First-principles data

LiAuF2 (#166) | rVV10 | directionally averaged hole effective mass (harmonic mean) 0.584 m0
B2 magnesium monoxide, external pressure of 4 GPa | optB88-vdW | directionally averaged hole effective mass (harmonic mean) 1.330 m0
NaBCl4 (#63) | DFT-LDA | directionally averaged hole effective mass (harmonic mean) 2.482 m0
PbCl2-type calcium difluoride | GLLB-SC | directionally averaged hole effective mass (harmonic mean) 1.325 m0
InLiO2 (P63/mmc) | DFT (PBEsol) (remark: doubtful) | directionally averaged hole effective mass (harmonic mean) 1.766 m0
Mg3Cd2ZnSe6 (#115) | DFT (PBEsol) | directionally averaged hole effective mass (harmonic mean) 0.345 m0
ordered CdSe0.2Te0.8 (#82), +6.75% shear deformation between [110] and [001] | r2SCAN+D3(BJ) | directionally averaged hole effective mass (harmonic mean) 0.232 m0
Sn2BiNbO6 (#146) | r2SCAN+rVV10 | directionally averaged hole effective mass (harmonic mean) 0.597 m0
C6H4N2Se (#14), external pressure of 6 GPa | rVV10 (remark: doubtful: two programs disagree under rVV10) | directionally averaged hole effective mass (harmonic mean) 3.596 m0
SnSeO5 (#15) | BEEF-vdW (remark: doubtful) | directionally averaged hole effective mass (harmonic mean) 3.157 m0
PbGeBr4 (#12) | SCAN+rVV10 | directionally averaged hole effective mass (harmonic mean) 1.102 m0 | E − E(C2) 5.45 meV atom⁻¹
ordered GaSe0.25S0.75 (#12), C2/m-ordered, unlike-pair fraction 50% | rev-vdW-DF2 | directionally averaged hole effective mass (harmonic mean) 0.325 m0 | total energy with respect to the Cm-ordered phase -1.765 meV atom⁻¹
AgH2OCl (#51), biaxial ε∥ = +2%, (001) plane | DFT-LDA (remark: doubtful) | directionally averaged hole effective mass (harmonic mean) 0.976 m0
Mg2CuAlS4 (#121) | r2SCAN-L (remark: doubtful) | directionally averaged hole effective mass (harmonic mean) 1.912 m0
C4H5N3O5 (#2), ε_biax = -3.6% in the (001) plane, all other strains zero | r2SCAN+D4 (remark: doubtful) | directionally averaged hole effective mass (harmonic mean) 3.782 m0
Ba3SiSe (#74) | r2SCAN meta-GGA | directionally averaged hole effective mass (harmonic mean) 1.072 m0 | Voigt–Reuss–Hill shear modulus 8.99 GPa | polycrystalline Young's modulus (Hill) 24.10 GPa | Poisson's ratio νH in the Hill approximation 0.341 | isotropic aggregate VP 3.066 km/s
SrMg2Sb2O8 (#148), biaxial ε∥ = +1.5%, (0001) plane | r2SCAN meta-GGA | directionally averaged hole effective mass (harmonic mean) 2.834 m0 | strain energy Es 3.253 meV atom⁻¹ | mean in-plane stress σ∥ (positive = tensile) 2.750 GPa
Cs2Ca2H2Cl3F (#63) | TM (remark: doubtful) | directionally averaged hole effective mass (harmonic mean) 1.763 m0
C7H4Br2Se (P21/m) | MS-PBEl (remark: doubtful) | directionally averaged hole effective mass (harmonic mean) 3.282 m0
Cd5Zn2S6Se (#160), uniaxial strain ε = -1% along [0001] | DFT (PBEsol) | directionally averaged hole effective mass (harmonic mean) 0.309 m0 | strain energy Es 0.679 meV atom⁻¹ | uniaxial tensile stress (negative in compression) -0.800 GPa
Mg3Cd3S4Se2 (#156), biaxial ε∥ = -1.5%, (0001) plane | DFT (PBEsol) | directionally averaged hole effective mass (harmonic mean) 0.444 m0 | strain energy Es 3.320 meV atom⁻¹ | mean in-plane stress σ∥ (positive = tensile) -1.346 GPa
Sr3Ga2As4 (C2/c), -0.8% biaxial strain in the (100) plane | DFT (PBEsol) | directionally averaged hole effective mass (harmonic mean) 0.201 m0 | strain energy Es 1.197 meV atom⁻¹ | mean in-plane stress σ∥ (positive = tensile) -0.811 GPa
GaAl2Sb3 (#156) | WC | directionally averaged hole effective mass (harmonic mean) 0.104 m0
Pb3Sn2SSe4 (#160) | mTASK (remark: doubtful) | directionally averaged hole effective mass (harmonic mean) 0.117 m0